Computed values

[r2SCAN meta-GGA] W3C (Pnma), on the lattice of Cr3C: average DOS within approximately ±0.4 eV of the Fermi level = 0.365 states/eV per atom
[DFT (PBEsol)] W3TaSi8 (P2/m, #10): average DOS within approximately ±0.4 eV of the Fermi level = 0.228 states/eV per atom
[DFT (PBEsol)] SrLi9Co2 (P6/mmm) (remark: doubtful): average DOS within approximately ±0.4 eV of the Fermi level = 0.803 states/eV per atom
[optB88-vdW] WMo2ReS8 (Pmm2, #25), -0.75% [001] uniaxial strain: average DOS within approximately ±0.4 eV of the Fermi level = 0.248 states/eV per atom, energy difference ΔE with respect to the unstrained lattice = 0.545 meV per atom, σ (uniaxial, tension positive) = -1.284 GPa
[DFT (PBEsol)] Ag7In5 (Imm2, #44), +0.8% [100] uniaxial strain: average DOS within approximately ±0.4 eV of the Fermi level = 0.260 states/eV per atom, σ (uniaxial, tension positive) = 0.551 GPa
[DFT (PBEsol)] thiospinel nickel cobalt sulfide: average DOS within approximately ±0.4 eV of the Fermi level = 0.520 states/eV per atom
[DFT (PBEsol)] Co5O8 (F-43m, #216) (remark: doubtful): average DOS within approximately ±0.4 eV of the Fermi level = 0.666 states/eV per atom, spin polarization ratio near the Fermi energy = -55.01 %
[DFT (PBEsol)] MnCoNi2 (Pmmm, #47), -2.4% [100] uniaxial strain: average DOS within approximately ±0.4 eV of the Fermi level = 1.290 states/eV per atom, largest local magnetic moment (spin contribution) = 2.767 μB, energy difference ΔE with respect to the unstrained lattice = 6.029 meV per atom, σ (uniaxial, tension positive) = -7.668 GPa
[GFN1-xTB (tight binding)] ZrWMo2S8 (Pmm2, #25), +2% [100] uniaxial strain (remark: doubtful: it relaxed to a cell whose proportions differ from the given one's by over 8%): average DOS within approximately ±0.4 eV of the Fermi level = 0.337 states/eV per atom, energy difference ΔE with respect to the unstrained lattice = 2.811 meV per atom, σ (uniaxial, tension positive) = 2.311 GPa
[AM05] ζ-FeZn13, +1% (001) biaxial strain: average DOS within approximately ±0.4 eV of the Fermi level = 0.279 states/eV per atom
[DFT (PBEsol)] TiSSe (P-6m2, #187), P-6m2-type order, 50% pairs of dissimilar atoms (remark: doubtful): average DOS within approximately ±0.4 eV of the Fermi level = 0.407 states/eV per atom
[DFT (PBE)] MnFe4Ni11 (Cm, #8), +1.2% (010) biaxial strain: average DOS within approximately ±0.4 eV of the Fermi level = 1.006 states/eV per atom, spin polarization ratio near the Fermi energy = -47.89 %, largest local magnetic moment (spin contribution) = 3.087 μB, energy difference ΔE with respect to the unstrained lattice = 2.083 meV per atom, mean biaxial stress (tension positive) = 2.328 GPa